Calculated properties

DFT (LDA) predicts that Zn2STe in P-4m2 (+1.2% biaxial strain in the (001) plane) has a cell volume per atom of 23 Å^3/atom.